Simulation summary

Q: What does r2SCAN+rVV10//rev-vdW-DF2 give for the Ti(CH₃)Cl₃* + Al* -> Ti(CH₃)Cl₂* + AlCl* step on the Al-terminated Al₃Ti(110) slab (remark: the same calculation in rev-vdW-DF2 missed its lab check)?
A: The ΔE‡ from the separately adsorbed reactants is 0.83 eV.

Task: estimate the rev-vdW-DF2 result for hydrogen-assisted abstraction Rh(CH₂CHCH₂)(CO)₂* + H* → Rh(CO)₂* + CH₃CHCH₂* on Rh(211) precovered with 11.2 H per nm² (periodic surface cell of 1.07 square nanometres) (remark: this method missed its lab check on clean surfaces' barriers; the layer rearranges into a higher form than its reference, and a lower one may exist; the barrier may be too low, as DFT didn't follow the whole path; DFT didn't follow the whole path).
Answer: ΔE‡ from the separately adsorbed reactants 0.87 eV

Task: estimate the optB88-vdW//rev-vdW-DF2 result for AlI₃_ads + CuCl_ads → AlClI₃_ads + Cu_ads on mixed Al/Cu-terminated η2-CuAl(001) (b < c < a) (remark: the same calculation in rev-vdW-DF2 missed its lab check; the barrier may be too low, as DFT didn't follow the whole path).
Answer: ΔE‡ from the separately adsorbed reactants 0.35 eV

Task: estimate the optB88-vdW//rev-vdW-DF2 result for the surface reaction NH₃_ads + Br_ads → NH₂_ads + HBr_ads on Si-terminated Mo₅Si₃(110) (remark: the same calculation in rev-vdW-DF2 missed its lab check).
Answer: ΔE‡ from the separately adsorbed reactants 1.65 eV

Q: What does rev-vdW-DF2 give for aluminum-assisted abstraction RuCl₂(CO)₃* + Al* → RuCl(CO)₃* + AlCl* on Ru(0001) precovered with 13.2 Al per nm² (periodic surface cell of 1.59 square nanometres) (remark: this method missed its lab check on clean surfaces' barriers; an adsorbed state may be short-lived; it may split as it lands; the surface itself rearranges; the search may have missed a lower arrangement of the layer; only an estimate, as no saddle converged)?
A: The ΔE‡ from the separately adsorbed reactants is 0.22 eV.

Q: What does r2SCAN+rVV10//rev-vdW-DF2 give for the reaction Ni(CH2CHCH2)* + H* → Ni* + CH3CHCH2* on Ni/Si-terminated NiSi(010) (axes b < a < c) (remark: the same calculation in rev-vdW-DF2 missed its lab check)?
A: The ΔE‡ from the separately adsorbed reactants is 1.10 eV.

Task: estimate the r2SCAN+rVV10//rev-vdW-DF2 result for the surface step H₂* + F* → HF* + H* over Hf/N-terminated HfN(100) (remark: the same calculation in rev-vdW-DF2 missed its lab check; freeing the products takes more than this barrier; only an estimate, as no saddle converged; a reactant or product has no intact minimum).
Answer: ΔE‡ from the separately adsorbed reactants 1.62 eV

Q: What does rev-vdW-DF2 give for the Langmuir–Hinshelwood reaction between Al(N(CH₃)₂)2* and RuF₅* yielding Al(N(CH₃)₂)2F* and RuF₄* on the Al/Ru-terminated RuAl(110) slab (remark: this method missed its lab check; a lower path, on which other bonds change too, may exist)?
A: The ΔE‡ from the separately adsorbed reactants is 0.42 eV.

Q: What does rev-vdW-DF2 give for the reaction CHCCHCHCCH2C* + O* → CCH2CCHCHCC* + OH* on Ir(100) (remark: this method missed its lab check)?
A: The ΔE‡ from the separately adsorbed reactants is 1.41 eV.

Task: estimate the optB88-vdW//rev-vdW-DF2 result for the surface reaction Al(C₂H₅)₃Cl(ads) + NiCl(ads) → Al(C₂H₅)₂Cl(ads) + Ni(C₂H₅)Cl(ads) on Al-terminated NiAl(100) (remark: the same calculation in rev-vdW-DF2 missed its lab check; the saddle is only one stage's, and another may be higher; DFT didn't follow the whole path).
Answer: ΔE‡ from the separately adsorbed reactants 0.62 eV

Task: estimate the r2SCAN+rVV10//rev-vdW-DF2 result for the reaction Zr(CH3CH(CH2)CH3)I3* + H* → ZrI3* + CH3CH(CH3)CH3* on Al-terminated D023-ZrAl3(110) (remark: the same calculation in rev-vdW-DF2 missed its lab check).
Answer: ΔE‡ from the separately adsorbed reactants 0.73 eV

Task: estimate the rev-vdW-DF2 result for the reaction TiBr4* + H* → TiBr3* + HBr* on Al-terminated γ-TiAl(110) precovered with 8.8 H per nm² (1.37 nm² cell) (remark: this method missed its lab check on clean surfaces' barriers; the layer rearranges into a higher form than its reference, and a lower one may exist; the path's real top is probably higher; only an estimate, as no saddle converged).
Answer: ΔE‡ from the separately adsorbed reactants 2.56 eV

Q: What does rev-vdW-DF2 give for the elementary step acac* + N₂H₄* -> Hacac* + NH₂NH* on the Pt(111) surface (Hacac: acetylacetone (enol), acac: acetylacetonate) (remark: this method missed its lab check; a lower minimum lies just before the saddle)?
A: The ΔE‡ from the separately adsorbed reactants is 0.13 eV.

Q: What does RPBE//rev-vdW-DF2 give for the elementary step TaBr₅(ads) + H(ads) → TaBr₄(ads) + HBr(ads) on Si-terminated TaSi₂(10-12) at a precoverage of 13.8 H nm⁻² (periodic surface cell of 1.53 square nanometres) (remark: it may split as it lands; the surface itself rearranges; the barrier may be too high, as the path starts above the reactants' lowest state; the layer rearranges into a higher form than its reference, and a lower one may exist)?
A: The ΔE‡ from the separately adsorbed reactants is 1.59 eV.

Task: estimate the RPBE//rev-vdW-DF2 result for the reaction Ti(CH3)2Cp2* + H* → Ti(CH3)2(Cp)* + CpH* on Si-terminated C54-TiSi2(111) precovered with 13.2 H per nm² (periodic surface cell of 1.82 square nanometres) (remark: the surface itself rearranges; the layer rearranges into a lower form than its reference; the layer has a lower arrangement that the search missed; the search may have missed a lower arrangement of the layer; may include a further rebuilding of the surface; only an estimate, as no saddle converged).
Answer: ΔE‡ from the separately adsorbed reactants 1.58 eV

Q: What does optB88-vdW//rev-vdW-DF2 give for the reaction Ti(CH3)2Cp2* + H* → Ti(CH3)Cp2* + CH4* on Si/Ti-terminated Ti5Si3(0001) (remark: the same calculation in rev-vdW-DF2 missed its lab check; the program warned about an electronic state)?
A: The ΔE‡ from the separately adsorbed reactants is 2.29 eV.

Q: What does RPBE//rev-vdW-DF2 give for the reaction SiCH3* + H* → CH4* + Si* on Sc/Si-terminated ScSi(010) (axes c < a < b) (remark: only an estimate, as no saddle converged)?
A: The ΔE‡ from the separately adsorbed reactants is 1.08 eV.

Task: estimate the RPBE//rev-vdW-DF2 result for the reaction Al(CH3CH(CH2)CH3)* + H* → Al* + CH3CH(CH3)CH3* on Al/Cu-terminated θ-CuAl2(101).
Answer: ΔE‡ from the separately adsorbed reactants 1.65 eV

Q: What does rev-vdW-DF2 give for Si₂H₆* + Br* -> SiH₃SiH₂* + HBr* on Mo/Si-terminated tetragonal MoSi₂ (110) (remark: this method missed its lab check; an adsorbate has partly split)?
A: The ΔE‡ from the separately adsorbed reactants is 1.08 eV.

Task: estimate the r2SCAN+rVV10//rev-vdW-DF2 result for the reaction HI* + F* → HF* + I* on Mo(110) precovered with 10.7 F per nm² (1.12 nm² cell) (remark: the same calculation in rev-vdW-DF2 missed its lab check on clean surfaces' barriers; an adsorbed state may be short-lived; the layer rearranges into a higher form than its reference, and a lower one may exist; the layer has a lower arrangement that the search missed).
Answer: ΔE‡ from the separately adsorbed reactants 0.22 eV and ETS − E(separately adsorbed products) 1.33 eV